formula	space group	case	method	remark	strain averaged over the two transverse directions [%]
Ta2LiNaO6	R32, #155	under uniaxial strain of +4.5% in the [1-100] direction	PBE	-	-0.682
Zr2GeSiO8	P3, #143	under uniaxial strain of +0.75% in the [11-20] direction	PBEsol	-	-0.222
HfLi8O6	R-3, #148	under uniaxial strain of +3% in the [0001] direction	PBE	-	-0.652
GeSb2Se2Te2	R3m	+1% uniaxial strain along [11-20]	rev-vdW-DF2	-	-0.339
ScLuO3	P3m1	-2% uniaxial strain along [1-100]	PBEsol	-	1.122
MgCd2ZnS4	P3m1	+1% uniaxial strain along [1-100]	r2SCAN	-	-0.337
3R-copper indium oxide	-	under uniaxial strain of -3% in the [0001] direction	PBE	-	1.290
Zn6S5Se	P-4m2	+3% uniaxial strain along [110]	PBEsol	-	-1.099
SnVSe4	P-3m1, #164	under uniaxial strain of -0.75% in the [11-20] direction	PBE+D3(BJ)	-	0.248
AlCu2Co2	Imm2, #44	under uniaxial strain of -0.5% in the [100] direction	PBEsol	doubtful	0.187
AuAgCo2	P-6m2, #187	under uniaxial strain of +0.75% in the [1-100] direction	PBEsol	-	-0.276
PbNaKN2	P-4m2, #115	under uniaxial strain of -0.75% in the [110] direction	PBE	-	0.132